Simulation summary

Q: What does r2SCAN meta-GGA give for ordered LiBr$_{0.2}$Cl$_{0.8}$ (C2/m)?
A: The electric field gradient V$_{zz}$ at Br is -2.35 ×10²¹ V/m², the Br-site field-gradient asymmetry parameter is 0.34, the Br NQCC (absolute value) is 17.6 MHz and the highest NQR transition frequency for Br is 8.95 MHz.

Q: What does r2SCAN meta-GGA give for the gold phosphide Au$_{2}$P$_{7}$ (C2/m)?
A: The volume is 19.6 Å^3/atom.

Q: What does r2SCAN meta-GGA give for ZrCu4Zn8 (I4/mmm)?
A: The average QTAIM charge of Zr is 1.52 e, the average QTAIM charge of Cu is -0.31 e and the average QTAIM charge of Zn is -0.04 e.

Q: What does r2SCAN+U give for Cr2O3 (R-3)?
A: The net magnetization is 0.00 μ_B/atom.